{"compound": "hexagonal Ba4Ta2O9 (barium tantalum oxide)", "space_group": "P63/m, no. 176", "method": "HSE06+BSE", "spectral position of the lowest-energy bright exciton [eV]": 4.766, "index of refraction n at a wavelength of 589 nm accounting for electron-hole attraction": 2.031}
{"compound": "cubic TlTaF6 (thallium tantalum fluoride)", "space_group": "Fm-3m, no. 225", "method": "HSE06+BSE", "spectral position of the lowest-energy bright exciton [eV]": 4.569, "index of refraction n at a wavelength of 589 nm accounting for electron-hole attraction": 1.612}
{"compound": "cubic AlNbO4 (aluminum niobium oxide)", "space_group": "F-43m, no. 216", "system": "at a pressure of 6 GPa", "method": "HSE06+BSE", "spectral position of the lowest-energy bright exciton [eV]": 4.232, "index of refraction n at a wavelength of 589 nm accounting for electron-hole attraction": 1.623}
{"compound": "LiC2HO2", "space_group": "P-1", "method": "HSE06+BSE", "remark": "doubtful: the step to a band edge, which was taken from another method's bands, may not hold here", "spectral position of the lowest-energy bright exciton [eV]": 3.700}
{"compound": "tetragonal Cs2YbCl4 (cesium ytterbium chloride)", "space_group": "I4/mmm, no. 139", "system": "at a pressure of 1.5 GPa", "method": "HSE06+BSE", "remark": "doubtful: the result may have an error that comes from the set-up or the analysis", "spectral position of the lowest-energy bright exciton [eV]": 1.841}
{"compound": "rhombohedral NaH3N3C3O3Cl", "space_group": "R3m, no. 160", "system": "under biaxial strain of -2.25% in the (0001) plane, other dimensions fixed", "method": "G0W0+BSE", "remark": "doubtful: the step to a band edge, which was taken from another method's bands, may not hold here", "spectral position of the lowest-energy bright exciton [eV]": 7.471}
{"compound": "ZnO2", "space_group": "Pa-3", "system": "+0.5% biaxial strain in the (110) plane", "method": "G0W0+BSE", "remark": "doubtful: the k-points may have missed a band edge, or a crossing of bands", "spectral position of the lowest-energy bright exciton [eV]": 4.524}
{"compound": "rhombohedral HfO6SiSn2", "space_group": "R3, no. 146", "system": "ε_biax = -2% in the (0001) plane", "method": "G0W0+BSE", "spectral position of the lowest-energy bright exciton [eV]": 4.389, "index of refraction n at a wavelength of 589 nm accounting for electron-hole attraction": 2.170}